| formula | symmetry | system | theory | remark | total spin magnetic moment of the cell [μB] |
|---|---|---|---|---|---|
| Ta$_{2}$FeB$_{2}$ | P4/mbm, tetragonal | substitutional phosphorus impurity at the boron site (PB), 1-in-12 replacement | HSE12 | doubtful | 14.17 |